Calculated properties

When a free-standing 2.94 nm thick (11-20) film of TaN in P-6m2 (20 atomic layers) is calculated with r2SCAN meta-GGA (remark: magnetic here, unlike the bulk, perhaps spuriously), the electronic density of states at the Fermi energy, N(EF) is 0.116 states/(eV atom).
When an O atom (neighbours Ga at 1.77 Å (which has 5 O), Ga at 1.82 Å (5 O); 2.56 Å from the defect) at interstitial H (charge -1; as H on metal; nearest metals In at 1.8 Å, In at 2.2 Å, In at 2.8 Å, Ga at 3.6 Å and In at 3.6 Å) in amorphous In-Ga-Zn oxide (In:Ga:Zn = 3:1:1) is calculated with r2SCAN meta-GGA (remark: not checked against measurements; a learned potential made the glass; the structure isn't a minimum in HSE06; usually not the lowest form at this charge; includes a lasting rearrangement of the glass; without the cell's charged background, about 0.2 eV higher per unit of positive charge; with the core hole its sign may differ), the O 1s BE shift (initial state only) vs. mean O BE of the defect-free film is -1.27 eV and the initial-state O 1s core-level shift (CLS) from the same atom's binding energy in the pristine structure is -0.48 eV.
We ran HSE06-D3(BJ)//r²SCAN+rVV10 on the reaction Al* + 3 F* + 2 PEt3(g) → Al vacancy + AlF3(PEt3)2(g) at a top Al atom (originally bonded to 3 O and 3 F) on fluorinated α-phase Al2O3(0001) with 15.3 F per square nanometre (in-plane supercell area: 1.37 nm2) (remark: not checked against measurements) and found that its total reaction energy per atom removed is 2.18 eV.
When the ligand transfer F* + BF2Cl → Cl* + BF3, which hands Cl to a top Hf atom (originally bonded to 6 F) on HfF4(100) (1.52 nm² cell) is calculated with r²SCAN+rVV10 (remark: this method missed its lab check on barriers; a more strongly bound state lies off this path), the overall activation barrier including product desorption (maximum energy increase from any state to a subsequent one) is 0.48 eV.
We ran PBE0-D3(BJ)/SMD//B3LYP-D4 on hydrolysis of the Si–O bond in the SiO2 cluster model Si(OH)3-OSi(OSiH3)3 by H2O in aqueous solution (model with 3 extra explicit waters, reacting associatively in pure water) (remark: this method missed its lab check; the change with temperature is unreliable) and found that its log10 of the per-bond transition state theory rate in s⁻¹ at 80 °C in pure H2O is -0.3 and its log10 of the per-bond transition state theory rate in s⁻¹ at 160 °C in pure H2O is 0.3.
We ran binary-encounter-Bethe (BEB) theory on G0W0 levels//ωB97X-D3(BJ) on gaseous Hf(NCO)4 (name: tetrakis(isocyanato)hafnium) (remark: not checked against measurements) and found that its σ_max (total electron-impact ionization) is 21.6 Å² and its electron energy E_max at peak ionization cross section is 91 eV.
When the reaction Al(C2H5)3* → Al(C2H5)2* + C2H5* on Al-terminated Al3Ti(110) precovered with 10.0 Cl per nm² (1.4 nm² cell) is calculated with harmonic transition-state theory on RPBE//rev-vdW-DF2 (remark: the layer has a lower arrangement that the search missed; the surface itself rearranges; may include a further rebuilding of the surface; no saddle was found on the path; may be too fast, as any rise to the separated fragments isn't counted), the log₁₀ of the reaction probability per gas-surface collision at 300 °C, without blocking by the layer is -11.7.
When the band of the umbrella of SiH3 bonded to Ge (mixed with the umbrella of SiH3 bonded to Si; one mode per cell) at the reacting site after the step Si2H6(g) → SiH3* + SiH3* (at two bonded surface atoms (bare Si and bare Ge)) on H-terminated Si(110) (apart from the reaction site) (slab model with a cell area of 1.3 nm²) is calculated with rev-vdW-DF2 (remark: the product may have lower forms), the harmonic vibrational frequency is 824 cm-1.